Simulation summary

Within r2SCAN+D4, Cu2SrO2 [I4_1/amd] is found to have an energy of formation of -1.52 eV/atom.